DFT (r2SCAN) gives La4Ag2CdGa in R-3m an enthalpy of formation of -0.39 eV per atom.
DFT (r2SCAN) predicts that Ca₄O₁₀V₃ in I4/mmm (using the Sr₄V₃O₁₀ cell parameters) has a magnetic moment per atom of 0.18 Bohr magnetons per atom.
evGW0@r2SCAN gives CdMgSe₃Zn in P6₃mc an onset of the high-absorption region (α ≥ 10/μm) of 3.809 eV, a reflectance at 589 nm of 16.98 %, a 589 nm refractive index of 2.401, an optical extinction coefficient at a wavelength of 589 nm of 0.000, a 193 nm refractive index of 2.413 and an optical extinction coefficient at a wavelength of 193 nm of 1.475.
DFT-LDA predicts that Ba₃OS₂ in P-3m1 (P3m1 ordering, 17% unlike pairs) has a computed band-gap energy of 1.87 eV.
DFT (PBEsol) gives AlCo₂Ir₂Ti₂Zn in P-4m2 a C13 of 204.6 GPa, a C33 of 255.4 GPa, a C44 of 122.5 GPa, a maximum local spin moment of 0.567 μ_B, an isotropic Poisson ratio (VRH) of 0.365 and a longitudinal sound velocity vl (polycrystalline) of 5.295 km s⁻¹.
PET-OMat-S (machine-learned potential) gives NTaTi in P4/nmm a C44 of 102.4 GPa, an isotropic Poisson ratio (VRH) of 0.300, a longitudinal sound velocity vl (polycrystalline) of 5.582 km s⁻¹, a transverse sound velocity vt of the polycrystalline aggregate of 2.985 km s⁻¹ and an elastic Debye temperature θD of 423.4 K.
DD-r2SCANH gives mercurous iodide (HgI) in I4/mmm (-2% (001) biaxial strain) a computed minimum direct band gap of 2.769 eV.
hybrid DFT (HSE06) gives AlNO₈Sc₄Si in P2₁/c a computed band-gap energy of 5.34 eV.
r2SCAN+rVV10 predicts that zirconium molybdate (ZrMo₂O₈) in P-3m1 (P = 1.5 GPa) has an average electron effective mass of 0.86 m₀.
SG4 predicts that Ag₈Ni in I4/mmm (remark: doubtful: the k-mesh, or the interpolation on it, may be too coarse) has a DOS near EF (about ±0.2 eV) of 0.346 states/eV per atom.
DFT (r2SCAN) gives CoIrMo₂ in P4/mmm an average volume per atom of 13.8 Å³/atom.
PET-OMat-S (machine-learned potential) predicts that La2AgPtGa4Al8 in I4/mmm has a bulk modulus B of 81 GPa.
AM05 predicts that Ca₂GeZn in Fm-3m has an average volume per atom of 23.2 Å³/atom.
MACE-MPA-0 (machine-learned potential) predicts that Ir2ZnAl in P42/mmc has an enthalpy of formation of -0.58 eV per atom.
hybrid DFT (HSE06) gives I₆In₂LaNa in R3 (ε_[0001] = -4.5%, uniaxial) an average strain perpendicular to the loading direction of 1.351 %.
rMS-RPBEl predicts that Al₅Ni₂Rh₂Si₃ in Fmm2 (remark: doubtful: it includes the strain energy of another functional's geometry) has an enthalpy of formation of -0.55 eV per atom.